compound	case	method	remark	⁹³Nb quadrupole coupling constant e²Qq/h [MHz]
α-quartz silicon(IV) oxide	Nb incorporated on the Si sublattice, charge 0, spin 1/2, about C2 symmetry, nucleus: Nb with 4 O at 1.89 to 1.90 Å, part of the defect and with the most spin	PBEsol on HSE06 geometries	not checked against measurements	-34.5